* amorphous-phase LaAlO3, reaction Al-O + H2O → Al-OH + H-O of one molecule with one Al-O bond, at one 1.73 Å bond picked as typical, with the attacked Al bonded to 4 O, and the leaving O to 2 Al and 2 La at angles of 84°, 118° and 131° to the bond, at the transition state: r2SCAN+rVV10 (remark: a learned potential made the glass; other bonds change too; the attacked bond doesn't fully break) imaginary frequency ν‡ with the rest of the glass network frozen 205 cm⁻¹, Al···O separation of the attacked centre and the leaving atom 1.86 Å, separation between the Al under attack and the incoming molecule's O 2.02 Å, separation of the migrating hydrogen from the molecule-derived oxygen 2.27 Å, distance between the leaving-group oxygen and the transferring hydrogen 0.97 Å
* B- and P-doped silica glass with B:P:Si = 3:2:14 (simulated as Si28B6P4O75), reaction B-O + HBr → B-Br + H-O of one molecule with one B-O bond, at the saddle point for cleavage of one representative 1.35 Å bond between the attacked B, bound to 3 O, and the leaving O, bridging 1 B and 1 Si at 142°: r2SCAN+rVV10 (remark: the glass is a bond-switching model; the highest of 2 saddles) imaginary frequency ν‡ with the rest of the glass network frozen 309 cm⁻¹, B···O separation of the attacked centre and the leaving atom 1.54 Å, separation between the B under attack and the incoming molecule's Br 2.54 Å, separation of the migrating hydrogen from the molecule-derived bromine 1.97 Å, distance between the leaving-group oxygen and the transferring hydrogen 1.05 Å
* organosilicate glass (SiCOH) with one methyl group to three Si (modelled as Si30C10O55H30), reaction Si-CH3 + HBr → Si-Br + CH4 of one molecule with one Si-CH3 bond, at one 1.83 Å bond picked as typical, with the attacked Si bonded to 3 O and 1 C, and the leaving C to 3 H and 1 Si at angles of 109°, 111° and 112° to the bond, at the transition state: r2SCAN+rVV10 (remark: the glass is a bond-switching model) imaginary frequency ν‡ with the rest of the glass network frozen 292 cm⁻¹, Si···C separation of the attacked centre and the leaving atom 2.21 Å, separation between the Si under attack and the incoming molecule's Br 2.92 Å, separation of the migrating hydrogen from the molecule-derived bromine 2.00 Å, distance between the leaving-group carbon and the transferring hydrogen 1.22 Å